Calculated properties

Crystal, Case, Method, Remark, ¹⁷O quadrupole coupling constant (C_Q) [MHz]
amorphous In-Ga-O with In:Ga = 1:1, "O atom (bonded to 3 In and 1 Ga; to 2 In and 1 Ga without the defect; 3.84 Å from the defect) at interstitial H (charge -1; as a hydroxyl; nearest metals In at 2.4 Å, Ga at 2.6 Å, In at 2.8 Å, Ga at 3.1 Å and Ga at 3.3 Å)", LAK on r2SCAN geometries, "such values missed their lab check; a learned potential made the glass; metals trap two of the electrons, and in HSE06 such forms are almost never as stable as charge +1", 2.44